Calculated properties

the reaction Ru(CH3)Cp(CO)2* → RuCp(CO)2* + CH3* on Ru(0001) precovered with 10.1 O per nm², 1.59 nm² cell
functional: r2SCAN+rVV10//rev-vdW-DF2
remark: the same calculation in rev-vdW-DF2 missed its lab check on clean surfaces' barriers; it binds differently on the clean surface
energy of the transition state less that on the clean surface, both relative to the gas: 2.58 eV